DFT results

HSE06 hybrid DFT run on ZnNi2Ga in P4/mmm (remark: doubtful: it relaxed to a cell whose proportions differ from the given one's by over 8%) finished: bulk modulus = 158 GPa
DFT (PBEsol) run on Ba3CaS4 in Cmmm finished: bulk modulus = 49 GPa
r2SCAN meta-GGA run on Rb2SiH6 in Fm-3m finished: bulk modulus = 19 GPa
PET-OMat-S (machine-learned potential) run on ZrAuZnSn in Pmmm finished: bulk modulus = 98 GPa
MACE-MPA-0 (machine-learned potential) run on CoNi3Al2 in P2/m finished: bulk modulus = 167 GPa
DFT (PBEsol) run on ScLaPt2Al2 in P-3m1 finished: bulk modulus = 104 GPa
HSE06 hybrid DFT run on BaAl2Sn2 in I4/mmm (remark: doubtful: it relaxed to a cell whose proportions differ from the given one's by over 8%) finished: bulk modulus = 38 GPa
DFT (PBEsol) run on CsCd2BO3Cl2 in R32 finished: bulk modulus = 24 GPa